First-principles data

We ran PBEsol on the (10-10) surface of Y3NiIn5 [P-62m] (19.1 Å film) and found that its work function Φ is 3.71 eV.
We ran r2SCAN on a CaZnSn(10-10) slab [P63mc] (film 4.0 angstroms in thickness) and found that its γ_surf is 0.94 J m⁻².
We ran PET-OMAD-S (machine-learned potential) on a CsLiCl2(001) slab [P4/nmm] (film 9.4 angstroms in thickness) and found that its γ_surf is 0.08 J m⁻².
We ran r2SCAN+D3(BJ) on the Ru_V defect (7-fold site) in V5S4 [I4/m] (10% Ru doping) and found that its DOS near EF (about ±0.4 eV) is 0.596 states/eV per atom.